DFT results

* hexagonal La2O3 (P-3m1), Co on La's site, net spin 3 μB at charge -1 and 2 μB at charge -2, in a metastable form at charge -1: HSE (remark: it has rearranged away from the named sites; the host also self-traps holes; such values missed their lab check) emission width at 0 K (hole capture at charge -2) 0.48 eV
* zinc-blende GaP, Rh-on-Ga substitution, total magnetization (μB): 3 for q = -1, 2 for q = -2: DD-r2SCAN (remark: such values missed their lab check) emission width at 0 K (electron capture at charge -1) 0.14 eV, emission width at 0 K (hole capture at charge -2) 0.15 eV
* 4H-SiC (P6$_3$mc), Mg–Be defect pair (Mg$_\text{Si}$–Be$_\text{Si}$), on two quasi-cubic Si lattice sites, total spin moment 0 μB in the -2 charge state and 1 μB in the -3 charge state, a metastable rather than ground state in the -3 charge state: HISS (remark: the spin is unsure; a lower electronic state was found; the pair isn't bound at some charges; such values missed their lab check) emission width at 0 K (electron capture at charge -2) 0.63 eV, emission width at 0 K (hole capture at charge -3) 0.35 eV
* C-type Y$_2$O$_3$, interstitial O, total magnetization (μB): 1 for q = -1, 0 for q = -2: HISS (remark: one charge is never the lowest (negative U); the host also self-traps holes; such values missed their lab check) emission width at 0 K (hole capture at charge -2) 0.53 eV
* baddeleyite-type HfO$_2$, H–Sn defect pair (H$_\text{i}$–Sn$_\text{Hf}$), spin-polarized, total moment 1 μB at charge state 0 and 0 μB at charge state -1, not the lowest-energy structure but a metastable one at charge state 0: HISS (remark: one charge is never the lowest (negative U); it has rearranged away from the named sites; one vibration describes it poorly; the host also self-traps holes; such values missed their lab check) emission width at 0 K (hole capture at charge -1) 0.59 eV
* β-Si3N4 (P63/m), C on Si's site next to C on Si's site, net spin 1 μB at charge -1 and 0 μB at charge -2, in a metastable form at charge -2: HSE (remark: one charge is never the lowest (negative U); such values missed their lab check) emission width at 0 K (hole capture at charge -2) 0.71 eV
* zinc-blende GaAs, Rh-on-Ga substitution, total magnetization (μB): 0 for q = +2, 1 for q = +1: DD-r2SCAN (remark: such values missed their lab check) emission width at 0 K (electron capture at charge +2) 0.11 eV
* rutile GeO2 (P42/mnm), Ag on Ge's site, net spin 1 μB at charge 0 and 2 μB at charge -1: DD-r2SCAN (remark: such values missed their lab check) emission width at 0 K (electron capture at charge 0) 0.67 eV, emission width at 0 K (hole capture at charge -1) 0.59 eV
* CuAu-type InGaAs$_2$, Sb-on-Ga substitution, total magnetization (μB): 0 for q = +2, 1 for q = +1: DD-r2SCAN (remark: such values missed their lab check) emission width at 0 K (hole capture at charge +1) 0.13 eV
* rutile SnO$_2$, Pt-on-Sn substitution, total magnetization (μB): 1 for q = +1, 0 for q = 0: HSE (remark: such values missed their lab check) emission width at 0 K (electron capture at charge +1) 0.51 eV
* HfZrO4 (Pc), Ta on Hf's site next to interstitial H, net spin 0 μB at charge +2 and 1 μB at charge +1: HISS (remark: one charge is never the lowest (negative U); the pair isn't bound at some charges; the host also self-traps holes; such values missed their lab check) emission width at 0 K (hole capture at charge +1) 0.58 eV
* monoclinic ZrO$_2$ (P2$_1$/c), vanadium-on-Zr substitution, total magnetization (μB): 1 for q = 0, 2 for q = -1: HISS (remark: the host also self-traps holes; such values missed their lab check) emission width at 0 K (hole capture at charge -1) 0.49 eV